Computed values

Compound & System & Theory & Remark & Spin-up minus spin-down s-electron count in the atomic PAW sphere [electrons] & l = 1 projected spin population in the atom's PAW augmentation sphere [electrons] & d component of the site-projected spin magnetisation (PAW sphere) [electrons] \\
\hline
InGaZnO4 quenched into the amorphous state at 3 K ps⁻¹ & Ga atom (neighbours O at 1.85, 1.91, 2.00, 2.01 and 2.06 Å; nearest metal In at 3.03 Å; 2.21 Å from the defect) at interstitial H (charge 0; as H on metal; nearest metals Zn at 1.8 Å, Ga at 2.2 Å, Zn at 2.4 Å, Zn at 2.6 Å and Ga at 2.7 Å) & LAK on r2SCAN geometries & a learned potential made the glass; this form is never the stable one in HSE06 & -0.005 & -0.007 & 0.001 \\